Computed values

Crystal & Symmetry & Functional & Theoretical Eg^dir [eV] & Volumetric mass density [g/cm³] & Energy relative to competing phases [meV per atom] \\
\hline
MnAlSiO5 & Pnnm & r2SCANh & 3.37 & 3.46 & -17 \\